At the HSE06 ΔSCF on r2SCAN+rVV10 geometries level, a Zn atom (bonded to 2 C, and to O and Zn of the surface) of intact adsorbed ZnMe2 on bare, unpassivated amorphous InGaZnO$_{4}$ (adsorbate coverage of 0.86 per nm²) (remark: its lab check passed, but had no case like this; one small patch, and a learned potential made the glass; at best metastable, as a reacted form is lower) shows a Zn 2p3/2 CLS relative to the substrate component of 0.83 eV.